V2O5 (P212121), element: O; r2SCAN+U; formation energy of a surface O vacancy: 2.86 eV
K2 Yb7 (No. 164); r2SCAN+rVV10; net magnetization: 0.07 μB/atom
Ag1 Mo1 O3 (No. 167); r2SCAN; calculated band-gap energy: 0.00 eV
Au1 Hf2 Pd5 (No. 123); r2SCAN; mass per unit volume: 13.90 g cm⁻³; ΔE vs. competing phases: 113 meV atom⁻¹; cohesive energy Ec: 5.29 eV atom⁻¹; Fermi-level density of states: 0.85 per eV per atom
K2Zr3Pd9P7 (P-6); r2SCAN+rVV10; net magnetization: 0.00 μB/atom
F4 Sr1 Zn1 (No. 88); r2SCAN+U, scaled to measurement; Mn²⁺ emission energy (r2SCAN+U): 2.16 eV
Fe1 Ga5 (No. 140); r2SCAN; bulk modulus B0: 83 GPa
Ag2 Al2 Au1 Ga4 Li3 O12 (No. 63); r2SCAN; mass per unit volume: 6.58 g cm⁻³; ΔE vs. competing phases: 22 meV atom⁻¹; cohesive energy Ec: 4.81 eV atom⁻¹
Mg5 O15 Ta4 (No. 1); HSE06; calculated band-gap energy: 4.95 eV
Ge3 Hf3 Pd1 (No. 12); r2SCAN; shear modulus: 63 GPa; elastic modulus: 165 GPa
(02-27)-oriented Lu4 O9 Sr3 surface (No. 146); r2SCAN; surface energy: 1.18 J/m2
(10-10)-oriented Cu1 Pt3 Sn4 surface (No. 164); r2SCAN; surface energy: 0.97 J/m2